DFT results

[PBE0-D3(BJ)//ωB97X-D3(BJ)] gas-phase dissociative ionization e⁻ + ZnEt(OEt) → Zn(OEt)⁺ + C2H5 + 2 e⁻ (remark: not checked against measurements): thermodynamic threshold (T = 0 K) = 10.99 eV
[r2SCAN-D4//ωB97X-D3(BJ)] gas-phase ion-pair formation e⁻ + Mg(vinyl)2 → Mg(vinyl)⁺ + C2H3⁻ + e⁻ (remark: not checked against measurements): thermodynamic threshold (T = 0 K) = 9.10 eV